We ran PBEsol on HSE06 geometries on the Al-N pair (Al(Si)–N(Si)) in Si-I (charge -1, spin 1/2, about Cs symmetry, nucleus: Si with 3 Si at 2.33 Å, with the most spin) and found that its Voronoi atomic spin population ρ is 0.396 electrons.